| compound | symmetry | case | expt. | functional | remark | result |
|---|---|---|---|---|---|---|
| Mg6CdZnSe8 | Cmmm | -1% biaxial strain in the (100) plane | - | LDA | - | V/N 19.4 Å³/atom |
| Al2NP | P-4m2 | Pm order with 67% unlike pairs | - | MACE-MPA-0 (machine-learned potential) | - | V/N 14.8 Å³/atom |
| Sn3S5Se | P3m1 | - | - | PBE+D3(BJ) | - | cell length a 3.696 Å; lattice parameter c 17.51 Å; mass density 4.773 g/cm^3; mean nearest-neighbour distance 2.602 Å; distance from sulfur to the closest atom in its first coordination shell 2.589 Å; d_max from S to its first coordination shell 2.595 Å |
| ZnAg3 | P63/mmc | - | - | LDA | - | density of states within about 0.2 eV of the Fermi energy 0.230 states/eV per atom |
| TaW4CN4 | P-6m2 | - | - | PET-OMAD-S (machine-learned potential) | - | incompressibility 356 GPa |
| LaScAl2O6 | I-42m | - | - | PBE | - | mass density 5.340 g/cm^3; mean nearest-neighbour distance 1.987 Å; cell length a 5.268 Å; lattice parameter c 7.480 Å; mean bond length between the Sc site and its 4 nearest neighbours 2.184 Å |
| In2Ga2P3Sb | Cmm2 | Ima2 order | - | PET-OMat-S+D3(BJ) (machine-learned potential) | - | formation enthalpy -0.17 eV atom⁻¹ |
| ZrTa2C3 | P21/m | - | - | r2SCAN | - | V/N 11.7 Å³/atom |
| vanadium-gallium (V3Ga) | Cmmm | - | - | LAK | - | density of states within about 0.2 eV of the Fermi energy 0.869 states/eV per atom; ⟨v_F⟩ 3.222 10⁵ m/s |
| CsRbGe2Cl6 | P4/mmm | - | - | HSE06@PBE | - | theoretical band-gap energy 1.20 eV |
| Ag2CuSn | Pmm2 | +2% uniaxial strain along [010] | - | PW91 | - | density of states within about 0.2 eV of the Fermi energy 0.260 states/eV per atom |
| Ni2GaAl | P4/mmm | - | - | PBE | - | theoretical band-gap energy 0.00 eV |
| PbFe2ZrO6 | R3 | - | - | PBE | - | formation enthalpy -1.80 eV atom⁻¹ |
| HfSi | Cmmm | - | HfSi (Pnma): formation enthalpy -34 kcal/mol (298 K, listed as formation energy) | PBE | - | formation enthalpy -0.46 eV atom⁻¹ |
| CuPt-ordered InGaSb2 | R3m | -0.75% biaxial strain in the (0001) plane | - | PBEsol | - | minimum optical phonon frequency ω_min at the Γ point (imaginary modes negative) 34.24 1/cm |
| barium titanate (BaTiO3) | Amm2 | +1.5% uniaxial strain along [100] | - | PBE | doubtful | hole effective mass m_h* harmonically averaged over directions 1.292 m_0 |
| ZnMnTe2 | R3m | - | - | PET-OMat-S (machine-learned potential) | not the ground state | V/N 30.9 Å³/atom |
| Tl3F2Br | P-6m2 | - | - | GLLB-SC | - | average electron effective mass 0.50 m_0 |
| Ge3SiC | R3m | -2% uniaxial strain along [0001] | - | PBEsol | - | E_strain 4.905 meV per atom; uniaxial stress (+ tensile, − compressive) -4.351 GPa |
| In2AlAs3 | P3m1 | on the lattice of In2AlSb3 | - | HSE06 | doubtful: the run may have ended in a false, metastable or unconverged electronic or spin state | theoretical band-gap energy 0.17 eV |
| GeCO4 | F-43m | - | - | PBEsol | doubtful: two programs disagree under PBEsol | polycrystalline transverse sound velocity 3.221 km/s; Debye characteristic temperature from elastic data 441.3 K |
| Pd3Cd7 | Im-3m | - | - | vdW-DF-C09 | doubtful: it includes the strain energy of another functional's geometry | formation enthalpy -0.17 eV atom⁻¹ |
| CuRuPCl | Pmm2 | - | - | PBE+D3(BJ) | - | density of states within about 0.4 eV of the Fermi energy 0.694 states/eV per atom |
| SnHg3S3Te | Pmm2 | - | - | PBEsol | - | V/N 22.9 Å³/atom |